Simulation summary

Crystal, Case, Functional, Remark, Result
amorphous SiO2 with 4.1 OH per nm², "reaction O-H* + Ru(cymene)(chd) → O-Ru(cymene)(chd·H)* (Ru(cymene)(chd) = (1,3-cyclohexadiene)(p-cymene)ruthenium) at a full inhibitor layer of bis(dimethylamino)dimethylsilane (bound by SiMe2(NMe2)2 + H* → SiC4H12N* + C2H7N; 2.1 per nm²), less one molecule per cell,, 1.45 nm² cell, gas at 10 Pa", transition-state theory on HSE06-D3(BJ)//r2SCAN+rVV10, not checked against measurements; one patch of a glass that a learned potential made; the reference layer relaxed to a lower form; the slab has a lower form; with estimated vibrations, "activation energy of the reaction from the adsorbed state, from the local Arrhenius slope at 250 °C 0.92 eV; log10 of the rate constant from the adsorbed state in s⁻¹ at 250 °C 3.1; log10(k_rev/s⁻¹) at 250 °C 12.3; log10 of the forward rate per site in s⁻¹ at 250 °C, ignoring the reverse reaction -2.8"
isolated neutral Sr–Pd diatomic system, "lowest electronic state found, the interaction energy over the bare nuclei's repulsion", scalar-relativistic r2SCAN, not checked against measurements, Coulomb screening function at an internuclear distance of 0.3 Å 0.125; Coulomb screening function at an internuclear distance of 0.35 Å 0.0987; Coulomb screening function at an internuclear distance of 0.4 Å 0.0801; Coulomb screening function at an internuclear distance of 0.45 Å 0.0633; Coulomb screening function at an internuclear distance of 0.5 Å 0.0507; Coulomb screening function at an internuclear distance of 0.6 Å 0.0343